Calculations on Pb10ZnCdTe12 (space group C2/m) with rSCAN (remark: doubtful: it includes the strain energy of another functional's geometry) yield an energy of mixing from Pb5ZnTe6 and Pb5CdTe6 in the C2/m structure of 0.186 meV/atom.